First-principles data

## monoclinic Mg2Zn2S3Te (space group Cm)
DFT-PBEsol results
B0: 58 GPa

## rhombohedral Cu3Si2 (space group R-3m)
DFT-r2SCAN results
DOS within ~0.4 eV of EF: 0.264 states/eV per atom